With OFR2, we obtain for Cu₃Ni [Fm3̄m] a calculated band gap of 0.00 eV. In the lab, Cu0.75Ni0.25 (alloy, Fm-3m) shows a band gap of 0 eV (metallic, no gap). With PET-OMat-S (machine-learned potential), we obtain for Mg2Zn3S3Te2 [R3m] a G_VRH of 18.93 GPa, a VRH Young's modulus of 50.43 GPa, an elastic stiffness c11 of 82.61 GPa, an elastic stiffness c12 of 42.06 GPa, an elastic stiffness c13 of 28.64 GPa and an elastic stiffness c33 of 86.76 GPa. Calculations on Nb3Mo4 [R-3m] with PET-OMAD-S (machine-learned potential) yield a B_0 of 211 GPa. With PBEsol+DMFT, we obtain for SrPd₄O₈ [R3̄m] a highest long-lived on-site d-electron moment in the paramagnetic (PM) phase of 1.527 μ_B and a largest instantaneous d-shell moment m_inst of 1.648 μ_B.